Simulation summary

rev-vdW-DF2 run on bare AlN(10-10), ordered monolayer of the carboxylic acid C7HF5O2 (R-COOH → RCOO* + H*, R = pentafluorophenyl, H* on a surface anion), 4.32 molecules per nm², 2 per cell finished: mean number of bonds to the surface = 1.5 per molecule, mean bond length from the molecule's O to the surface's Al = 1.85 Å